Fe2PAsSe6 (#8) / TPSS (remark: doubtful: it includes the strain energy of another functional's geometry) / formation energy per atom -0.13 eV atom⁻¹
Al2SbAs (#31) / DFT-PBE / formation energy per atom -0.32 eV atom⁻¹
GaB5P3As3 (#156) / PET-OMat-S (machine-learned potential) / formation energy per atom -0.09 eV atom⁻¹
SbGa2P3 (I-4m2) / DFT-PBEsol / formation energy per atom 0.00 eV atom⁻¹
Mg14AlBi (#187) / PET-MAD-S 1.6 (machine-learned potential) / formation energy per atom -0.01 eV atom⁻¹
Zr2RuNiSi2 (R-3m) / DFT (LDA) / formation energy per atom -0.39 eV atom⁻¹
Li2ClI (#38) / revPBE (remark: doubtful: it includes the strain energy of another functional's geometry) / formation energy per atom -1.41 eV atom⁻¹
BAl3C3 (#194) / DFT-PBE (remark: doubtful: it includes the strain energy of another functional's geometry) / formation energy per atom 0.66 eV atom⁻¹
LuNiSn (#62) / DFT-PBE / formation energy per atom -0.65 eV atom⁻¹
PbSn4 (#119) / DFT (r2SCAN) (remark: doubtful: it includes the strain energy of another functional's geometry) / formation energy per atom 0.06 eV atom⁻¹
Ca2ZrHfO6 (Fm-3m) / MACE-MPA-0 (machine-learned potential) / formation energy per atom -3.32 eV atom⁻¹
AlMoN2 (#164) / DFT-PBEsol / formation energy per atom -0.88 eV atom⁻¹
MgCu2-type ZrFe2 / DFT-PBEsol / formation energy per atom -0.33 eV atom⁻¹; vs experimental value: formation enthalpy -75 kJ/mol
beta-trigermanium tetranitride / PW91 / formation energy per atom 0.00 eV atom⁻¹; vs experimental value: Ge3N4 (phase not stated): formation enthalpy -65.3 kJ/mol (298 K)
GeSiO4 (P2) / LAK (remark: doubtful: it includes the strain energy of another functional's geometry) / formation energy per atom -2.46 eV atom⁻¹
AuGaSSe (P3m1) / PBE+D3(BJ) / formation energy per atom -0.25 eV atom⁻¹
Rb5PCl2 (#123) / DFT-PBEsol / formation energy per atom -0.97 eV atom⁻¹
ZnVAsO6 (#8) / DFT (r2SCAN) / formation energy per atom -1.84 eV atom⁻¹
HfWO5 (#38) / DFT (LDA) / formation energy per atom -2.98 eV atom⁻¹
C15 CaPt2 (#227) / vdW-DF2 / formation energy per atom -1.12 eV atom⁻¹
C3Si5 (R3m) / SevenNet-0 (machine-learned potential) / formation energy per atom 0.22 eV atom⁻¹
Ru2SnSi (#4) / MACE-MPA-0 (machine-learned potential) / formation energy per atom -0.30 eV atom⁻¹
SrCaZr2O6 (I-42m) / DFT-PBEsol / formation energy per atom -3.38 eV atom⁻¹
Al2B3N5 (R3m) / DFT-PBEsol / formation energy per atom -1.09 eV atom⁻¹
CdBe2Ge2 (P4/nmm) / SCAN (remark: doubtful: it includes the strain energy of another functional's geometry) / formation energy per atom 0.26 eV atom⁻¹
Sc2CuSiN4 (P-6m2) / PW91 (remark: doubtful: it includes the strain energy of another functional's geometry) / formation energy per atom -0.73 eV atom⁻¹
GeBiSbS4 (#119) / DFT-PBE / formation energy per atom -0.19 eV atom⁻¹
Co3Cu4Al (P3m1) / SevenNet-0 (machine-learned potential) / formation energy per atom 0.03 eV atom⁻¹
PbGe (#119) / DFT-PBEsol / formation energy per atom 0.27 eV atom⁻¹
NbMoS3Se (#156) / DFT (r2SCAN) (remark: doubtful: it includes the strain energy of another functional's geometry) / formation energy per atom -1.01 eV atom⁻¹
ScTaInC (#156), P3m1 atomic arrangement with 17% mixed pairs / SevenNet-l3i5 (machine-learned potential) / formation energy per atom -0.54 eV atom⁻¹
HfC (P63mc), started as P63mc (form 2) / DFT-PBE / formation energy per atom -0.43 eV atom⁻¹; vs experimental value: HfC (Fm-3m): formation enthalpy -52.3 kcal/mol (298 K)